DFT results

Mg diffusion along the Σ5(210)[001] STGB in fcc Cu; r²SCAN (remark: this method missed its lab check); vacancy-mediated migration barrier of substitutional Mg on Cu sites along [001], as an Mg–vacancy pair: 1.33 eV; vacancy-mediated migration barrier of substitutional Mg on Cu sites along [1-20], as an Mg–vacancy pair: 1.33 eV; barrier to magnesium migration by an interstitial or interstitialcy mechanism along [001]: 1.43 eV